With vdW-DF-cx, we obtain for C15 ScAl2 (space group #227) a V/N of 17.9 Å^3/atom.

Calculations on zirconium tin carbide MAX phase (space group #194) with LDA yield an E_f of -0.89 eV/atom.